## Ca2VO3 (P-3m1)
DFT (r2SCAN) results
maximum phonon frequency ω_max at the Gamma point (no NAC): 513 1/cm
fraction of the total IR intensity in the strongest line: 37 %
integrated molar absorption coefficient of the strongest IR line: 1389 km/mol per formula unit
volume-normalised total infrared band strength: 51.49 km/mol per Å³
frequency of the most intense IR-active mode: 413 1/cm